Calculated properties

The band of the Si-O stretch of OH bonded to Si (mixed with the bend of OH bonded to Si; motion of the slab's own bonds; 3 modes per cell) at the reacting site before the step O-H* + MoOCl4 → O-MoOCl3* + HCl on OH-terminated α-cristobalite SiO2(101) with 4.9 single Si-OH groups per nm² (1.6 nm² per periodic cell) was studied in PBEsol, where its mean length of the stretching bonds equals 1.642 Å.

The band of the antisymmetric Si-H stretch of SiH3 bonded to Si (2 modes per cell) at the reacting site before the step Si2H5* → SiH* + SiH4(g) (at two bonded surface atoms (Si-Si2H5 and Si-H)) on otherwise H-covered Si(110) (1.3 nm² cell) was studied in rev-vdW-DF2, where its mean length of the stretching bonds equals 1.496 Å.